Simulation summary

Task: estimate the OFR2 result for MoCoGe [Pnma].
Answer: density of states within about 0.4 eV of the Fermi level 0.888 states/eV per atom

Task: estimate the DFT-PBEsol result for monoclinic Ir5Co [C2/m] (moments aligned in the same direction).
Answer: volume 13.5 Å³/atom

Q: What does HSE12s give for Al5GaP5As [Pmm2] (+2.25% shear strain between [001] and [010])?
A: The computed band gap is 2.01 eV.

Q: What does r2SCAN+rVV10 give for orthorhombic MnV2B4 [Immm] (remark: doubtful)?
A: The energy of formation is -0.65 eV/atom.

Q: What does DFT-r2SCAN give for rhombohedral KClF6 [R-3m] (biaxial ε∥ = -0.8%, (11-20) plane) (remark: doubtful)?
A: The hole mass (harmonic mean over directions) is 4.077 m_e.

Q: What does SevenNet-0 (machine-learned potential) give for tetragonal TiMoIr4Ag2 [P-4m2]?
A: The elastic constant C44 is 59.37 GPa, the Poisson's ratio (Hill average) is 0.398, the longitudinal speed of sound in a polycrystal is 4.498 km/s, the transverse speed of sound in a polycrystal is 1.850 km/s and the elastic Debye temperature is 250.7 K.

Q: What does TM give for trigonal Ga2B2As3Sb [P3m1] (biaxial ε∥ = +1%, (10-10) plane)?
A: The density of states within about 0.2 eV of the Fermi level is 0.179 states/eV per atom.

Task: estimate the MGGAC result for cubic niobium trialuminide [Pm-3m].
Answer: computed band gap 0.00 eV
When NbAl3 (phase not stated) is measured, the band gap is 0 eV (metallic, no gap).